Calculated properties

Task: estimate the DFT-PBEsol result for iron palladium nitride (Fe₃PdN) (Pm3̄m, no. 221).
Answer: DOS within ~0.2 eV of EF 0.881 states/eV per atom, spin polarisation of the electronic states near the Fermi level -56.24 % and maximum spin magnetic moment on a single atom 2.399 Bohr magnetons